At the DFT (PBEsol) level, Rb2Pb2AsBi (P3m1) shows a polycrystalline shear modulus in the Voigt-Reuss-Hill approximation of 11.10 GPa, a Young's modulus E in the Hill approximation of 28.18 GPa, an elastic stiffness constant C11 of 37.01 GPa, an elastic stiffness constant C12 of 14.80 GPa, an elastic stiffness constant C13 of 13.32 GPa and an elastic stiffness constant C33 of 27.93 GPa.
At the DFT (PBEsol) level, Co2Pt (Pnma) shows a DOS near EF (about ±0.4 eV) of 1.130 states/eV per atom, a spin polarization near the Fermi level of -50.60 % and a highest spin moment of any atom of 1.742 μB.
At the DFT (PBEsol) level, AgHfZrPd (P4mm) shows a DOS near EF (about ±0.4 eV) of 0.526 states/eV per atom.
According to WC, BaAu2Ga2 (P4/nmm) has a calculated band-gap energy of 0.0 eV.